ThIn (Cmcm) / r2SCAN / formation energy per atom -0.39 eV per atom
hydrogen fluoride (Cmcm) / r²SCAN+rVV10 / formation energy per atom -1.63 eV per atom
MnTlP3O9 (Pnma) / r2SCAN / formation energy per atom -2.21 eV per atom
ordered BSe0.25S0.75 (P-3m1) / r2SCAN / formation energy per atom -0.40 eV per atom
thallium hexafluoroantimonate (R-3) / PBE0 / formation energy per atom -2.38 eV per atom
Fe9Co3O16 (P2) / r²SCAN+U / formation energy per atom -1.61 eV per atom
Ir6CrV (Fm-3m) / PBEsol / formation energy per atom -0.35 eV per atom
TiRhGe (P-62m) / r2SCAN / formation energy per atom -0.81 eV per atom
ZnLi2SiS4 (I-42m) / r2SCAN / formation energy per atom -1.15 eV per atom
GaInBa (P6_3mc) / r2SCAN / formation energy per atom -0.54 eV per atom
Cr2Cu2Sr3O5S2 (I4/mmm) / r2SCAN / formation energy per atom -2.16 eV per atom
Hf3O4S2 (P-3m1) / r²SCAN+rVV10 / formation energy per atom -3.12 eV per atom
Co2Ge3S3 (R-3) / PBE / formation energy per atom -0.35 eV per atom
AlCu3HfLu (P6_3mc) / r2SCAN / formation energy per atom -0.28 eV per atom
Sn3SrTe4 (P4/mmm) / r²SCAN+rVV10 / formation energy per atom -0.69 eV per atom
ZrAg2SrSe4 (I222) / HSEsol / formation energy per atom -1.10 eV per atom
ZnY2Ge (Cmcm) / r2SCAN / formation energy per atom -0.57 eV per atom
HfCaLi2O4 (C2/m) / PBEsol / formation energy per atom -2.82 eV per atom
gallium oxide (Pnma) / r²SCAN+U / formation energy per atom -2.05 eV per atom; vs observed: Ga2O3 (C2/m): formation enthalpy -259.9 kcal/mol (298 K)
lithium beryllium silicate (I-42m) / r2SCAN / formation energy per atom -2.75 eV per atom
Cd2AuDy2Ge3 (P6_3/mmc) / r2SCAN / formation energy per atom -0.58 eV per atom
MAX-phase niobium germanium carbide / r2SCAN / formation energy per atom -0.60 eV per atom
Li3TaS4 (P42/nmc) / r2SCAN / formation energy per atom -1.29 eV per atom
GaGe2O5 (C2) / r2SCAN / formation energy per atom -1.70 eV per atom